Simulation summary

Formula  Symmetry  Theory  Remark  Total magnetic moment per atom [μB per atom]
Hf3BN2  P-3m1  r²SCAN  -  0.00
Ba3NbAs3O  Pnma, orthorhombic  HSE06  -  0.00
Gd3InN  Pm-3m  r²SCAN+rVV10  -  4.38
ZnAl2Se2S2  C2  r²SCAN+rVV10  -  0.00
CdMoN2  P6_3mc, hexagonal  r²SCAN+rVV10  -  0.00
pyrite PtP2  -  r²SCAN+rVV10  -  0.00
WBe16Sn7Ge8As32  P-4  r²SCAN  the magnetic order is undecided  0.03
Pt6Cu5In  P2/m, monoclinic  r²SCAN  -  0.00